Simulation summary

| Crystal | Symmetry | System | Functional | Remark | Result |
|---|---|---|---|---|---|
| WRhPtNi | I-4m2 | (100) surface, 9.5 Å film | DFT-PBEsol | - | DOS within ~0.2 eV of EF 1.020 states/eV per atom |
| In₂Au₂Sn | P2₁/m, No. 11 | (010) slab, 7.1 Å thick | HISS+SOC | - | DOS within ~0.2 eV of EF 0.464 states/eV per atom |
| Sc₅Cu₄Al | - | (101)-oriented film, ~13 Å thick ({510} of the parent cubic lattice) | GAM | - | DOS within ~0.2 eV of EF 0.973 states/eV per atom |
| Sr₃RuC₄ | C2/m, No. 12 | - | DFT-HSE06 | - | DOS within ~0.2 eV of EF 0.086 states/eV per atom |
| fcc Rh | - | (001) slab, 5.7 Å thick | DFT-r2SCAN | - | DOS within ~0.2 eV of EF 1.479 states/eV per atom |
| MnAu₃ | P6₃/mmc, No. 194 | (0001) slab, 11.7 Å thick | LDA (VWN) | not the ground state | DOS within ~0.2 eV of EF 0.485 states/eV per atom; largest atomic spin magnetic moment 4.122 Bohr magnetons |
| RuRh | - | (101̄1)-oriented film, ~9 Å thick ({20-21} of the parent hexagonal lattice), outermost Rh replaced by Pt | HISS | - | DOS within ~0.2 eV of EF 0.782 states/eV per atom |
| MgB | R3̄m, No. 166 | (112̄0) slab, 7.8 Å thick | DFT-HSE06 | - | DOS within ~0.2 eV of EF 0.233 states/eV per atom |
| Sc4PtAu2Zn | R-3m | (11-20) surface, 7.0 Å film | DFT-PBEsol | - | DOS within ~0.2 eV of EF 0.904 states/eV per atom |
| ZrAuIn | - | (101̄0)-oriented film, thickness ≈ 12 Å, indices referred to the ordered cell | rMS-RPBEl | - | DOS within ~0.2 eV of EF 0.752 states/eV per atom |
| Co₄NiCu₂ | R3̄m, No. 166 | - | DFT-PBEsol | - | DOS within ~0.2 eV of EF 0.858 states/eV per atom; spin polarization around the Fermi energy -53.41 %; G_VRH 97.43 GPa; polycrystalline Young's modulus (Hill) 254.4 GPa; elastic stiffness constant C11 394.3 GPa; elastic stiffness constant C12 156.3 GPa |
| LaYBi | P4/nmm, No. 129 | (100) slab, 4.6 Å thick | DFT-r2SCAN | - | DOS within ~0.2 eV of EF 1.382 states/eV per atom |